When the (101) surface of Zr4CuAs (P4/mcc) (4.1 Å film) is calculated with HSE12 (remark: doubtful: it includes the strain energy of another functional's geometry), the E_surf is 1.67 J m-2.
We ran PET-MAD-S 1.6 (machine-learned potential) on the (11-20) surface of Cs2PtF6 (P-3m1) (12.4 Å film) and found that its E_surf is 0.37 J m-2.
When a (100)-oriented NdCoSi3 surface (#107) (slab thickness = 8.1 Å) is calculated with MACE-MPA-0 (machine-learned potential), the E_surf is 1.34 J m-2.
We ran r2SCAN on a (010)-oriented ScAgTe2O8 surface (#65) (slab thickness = 10.7 Å) and found that its E_surf is 0.31 J m-2.
When the (001) surface of Ir8Rh2Co (C2/m) (11.6 Å film) is calculated with r2SCAN-L (remark: doubtful: it includes the strain energy of another functional's geometry), the E_surf is 2.78 J m-2.
We ran HSE06 on a (010)-oriented Cd3S2Se surface (#43) (slab thickness = 18.8 Å) and found that its E_surf is 0.35 J m-2.
When a (010)-oriented CsPbAs surface (#160) (slab thickness = 6.5 Å) is calculated with LDA (remark: doubtful: it includes the strain energy of another functional's geometry), the E_surf is 0.36 J m-2.
We ran LDA on a (001)-oriented YMoO3 surface (#62) (slab thickness = 10.4 Å) (remark: not the ground state; doubtful: it includes the strain energy of another functional's geometry) and found that its E_surf is 1.86 J m-2.
We ran HSE06 on the (11-20) surface of MgCd2Hg2Te5 (R3m) (9.2 Å film) and found that its E_surf is 0.21 J m-2.
We ran r2SCAN+SOC on a (110)-oriented TiRhCu surface (#107) (slab thickness = 4.4 Å) (remark: doubtful: it includes the strain energy of another functional's geometry) and found that its E_surf is 1.91 J m-2.
When a (100)-oriented Pd2CuAl surface (#139) (slab thickness = 12.0 Å) is calculated with r2SCAN, the E_surf is 1.70 J m-2.
We ran BEEF-vdW on a (010)-oriented K2W2O7 surface (#14) (slab thickness = 13.7 Å) (remark: doubtful: it includes the strain energy of another functional's geometry) and found that its E_surf is 0.29 J m-2.
We ran r2SCAN on a (100)-oriented Ba2HgSb2 surface (#36) (slab thickness = 4.9 Å) and found that its E_surf is 0.53 J m-2.
When a (110)-oriented BiNbO4 surface (#36) (slab thickness = 3.8 Å) is calculated with PBEsol, the E_surf is 0.40 J m-2.
We ran HSE06 on a (101)-oriented AuAlS2 surface (#84) (slab thickness = 12.5 Å) and found that its E_surf is 0.36 J m-2.
We ran PET-OMat-S (machine-learned potential) on a (010)-oriented LaYPt2 surface (#38) (slab thickness = 11.5 Å) and found that its E_surf is 0.98 J m-2.
We ran EAM (force field) on the (0001) surface of Ti3Mo2 (R-3m) (18.3 Å film) and found that its E_surf is 1.81 J m-2.
When a (311)-oriented PtAg3 surface (#221) (slab thickness = 3.6 Å) is calculated with PET-MAD-S 1.6 (machine-learned potential), the E_surf is 1.30 J m-2.
We ran rMS-RPBEl on a (010)-oriented TiNbRu3Al surface (#38) (slab thickness = 8.6 Å) (remark: doubtful: it includes the strain energy of another functional's geometry) and found that its E_surf is 2.68 J m-2.
We ran r2SCAN+SOC on a (010)-oriented Sc2Te3 surface (#12) (slab thickness = 6.1 Å) (remark: doubtful: it includes the strain energy of another functional's geometry) and found that its E_surf is 0.42 J m-2.
When a (100)-oriented CaFeNiSi2 surface (#119) (slab thickness = 11.6 Å) is calculated with HSE06 (remark: doubtful: it includes the strain energy of another functional's geometry), the E_surf is 0.76 J m-2.
When a (100)-oriented Cu2GeSSe2 surface (#36) (slab thickness = 5.8 Å) is calculated with r2SCAN+rVV10, the E_surf is 0.38 J m-2.
We ran r2SCAN+SOC on a (110)-oriented Nb8W surface (#139) (slab thickness = 20.8 Å) (remark: doubtful: it includes the strain energy of another functional's geometry) and found that its E_surf is 2.24 J m-2.
When a (110)-oriented Sc5ZrAu4 surface (#123) (slab thickness = 4.7 Å) is calculated with HISS (remark: doubtful: it includes the strain energy of another functional's geometry), the E_surf is 1.20 J m-2.
When a (11-20)-oriented BaSrPdGa surface (#160) (slab thickness = 4.4 Å) is calculated with N12-SX (remark: doubtful: it includes the strain energy of another functional's geometry), the E_surf is 0.58 J m-2.
We ran PET-OMat-S (machine-learned potential) on a (11-20)-oriented MgPb2SSe2 surface (#156) (slab thickness = 6.1 Å) and found that its E_surf is 0.44 J m-2.
We ran HSE06 on a (10-11)-oriented Ti6Ni7 surface (#166) (slab thickness = 4.0 Å) (remark: doubtful: it includes the strain energy of another functional's geometry) and found that its E_surf is 2.36 J m-2.
We ran WC on a (101)-oriented KGaPo2 surface (#140) (slab thickness = 8.2 Å) (remark: doubtful: it includes the strain energy of another functional's geometry) and found that its E_surf is 0.32 J m-2.
We ran TM on a (100)-oriented Ag5Al3 surface (#12) (slab thickness = 4.6 Å) (remark: doubtful: it includes the strain energy of another functional's geometry) and found that its E_surf is 1.28 J m-2.
When a (100)-oriented AuAg2Sn surface (#119) (slab thickness = 8.6 Å) is calculated with HSE06 (remark: doubtful: it includes the strain energy of another functional's geometry), the E_surf is 0.71 J m-2.
We ran r2SCAN on a (110)-oriented TiCo2Al3 surface (#123) (slab thickness = 6.0 Å) and found that its E_surf is 2.24 J m-2.
When the (100) surface of CeTiGe (P4/nmm) (8.0 Å film) is calculated with PBEsol, the E_surf is 1.52 J m-2.